Within HSE06, orthorhombic MgSn$_{2}$O$_{2}$(PO$_{4}$)$_{2}$ (Fdd2, orthorhombic) is found to have a calculated direct band gap of 4.78 eV, a calculated E$_{g}$ (with SOC) of 4.78 eV and a calculated smallest direct gap including spin–orbit coupling (SOC) of 4.78 eV.
cubic Rb$_{2}$NaCoH$_{6}$ (Fm-3m, cubic) was studied in r2SCAN shifted to the HSE06 gap, where its n(0) equals 1.74, its electronic dielectric constant equals 3.04, its refractive index at 589 nm equals 1.78, its Abbe's number equals 31, its direct optical absorption onset E$_{onset}$ at 1 μm⁻¹ equals 5.41 eV and its calculated absorption threshold measured from the band-gap energy equals 1.56 eV.
monoclinic C$_{3}$H$_{9}$N$_{9}$O$_{2}$ (P2$_{1}$, monoclinic) was studied in r2SCAN+rVV10 shifted to the HSE06 gap, where its direct optical absorption onset E$_{onset}$ at 1 μm⁻¹ equals 4.55 eV, its calculated absorption threshold measured from the band-gap energy equals 0.11 eV, its direct optical absorption onset E$_{onset}$ at 10 μm⁻¹ equals 4.55 eV, its direct absorption coefficient at 589 nm equals 0.00 per μm and its maximum theoretical PV efficiency for a 0.5-micrometer-thick absorber (direct absorption only) equals 0.0 %.
tetragonal Ba$_{2}$Ir$_{3}$InSn$_{4}$ (P-4m2, tetragonal) was studied in r2SCAN, where its V$_{zz}$ at the Ba nucleus equals 4.86 ×10²¹ V/m², its Ba quadrupolar asymmetry parameter η$_{Q}$ equals 0.80, its Ba quadrupolar coupling magnitude equals 27.7 MHz, its highest pure quadrupole resonance frequency of barium equals 15.3 MHz, its V$_{zz}$ at the In nucleus equals -6.89 ×10²¹ V/m² and its In quadrupolar asymmetry parameter η$_{Q}$ equals 0.00.
tetragonal HfAu$_{8}$ (I4/mmm, tetragonal) was studied in r2SCAN, where its imaginary part of the interband dielectric function at 3 eV equals 15 and its imaginary part of the interband dielectric function at 5 eV equals 7.3.
Within r2SCAN+rVV10, monoclinic C$_{14}$H$_{9}$NOS (P2$_{1}$, monoclinic) is found to have an electron effective mass m$_{n}$* (density of states) of 7.1 m0, a N$_{c}$ at 300 K of 4.8e+20 cm^-3, a ΔE to next CB of 0.00 eV, a m$_{h}$ of 15 m0, a hole DOS effective mass of 9.2 m0 and an effective density of states at the valence band edge at 300 K of 7e+20 cm^-3.
Within r2SCAN, orthorhombic ScPd$_{3}$Zn$_{2}$ (Cmmm, orthorhombic) is found to have an E$_{f}$ of -0.72 eV per atom.
cubic La$_{12}$Rh$_{6}$Sn (Im-3, cubic) was studied in r2SCAN, where its average partial charge on lanthanum by Bader partitioning equals 1.00 e, its average partial charge on rhodium by Bader partitioning equals -1.60 e and its average partial charge on tin by Bader partitioning equals -1.95 e.